Calculated properties

* P6/mmm ZrB2(10-11) on R-3m CuGaO2(01-12): r²SCAN+rVV10 smallest cross-interface atomic separation 1.50 Å, interface dipole potential step ΔV -0.0757 eV
* hcp Tl(0001) on scheelite-type HfGeO4(112): r²SCAN+rVV10 smallest cross-interface atomic separation 2.48 Å, interface dipole potential step ΔV -1.62 eV
* cubic C(111) on rhombohedral Bi2Te2S(0001): r²SCAN+rVV10 smallest cross-interface atomic separation 2.37 Å
* bcc Na(110) on antifluorite Li2O(111): r²SCAN+rVV10 smallest cross-interface atomic separation 3.20 Å, interface dipole potential step ΔV 0.901 eV
* TaN(10-10) (P-62m) on orthorhombic Ca3VN3(010): r²SCAN+rVV10 smallest cross-interface atomic separation 2.21 Å, interface dipole potential step ΔV 2.46 eV
* tetragonal YB4(100) on orthorhombic Pb3O4(110): r²SCAN+rVV10 smallest cross-interface atomic separation 2.15 Å, interface dipole potential step ΔV -0.0150 eV
* Fm-3m Au(111) on Fm-3m BaTe(100): r²SCAN+rVV10 smallest cross-interface atomic separation 2.83 Å, interface dipole potential step ΔV 1.93 eV
* hcp Tl(10-10) on tetragonal LaCuOS(001): r²SCAN+rVV10 smallest cross-interface atomic separation 2.63 Å, interface dipole potential step ΔV -0.387 eV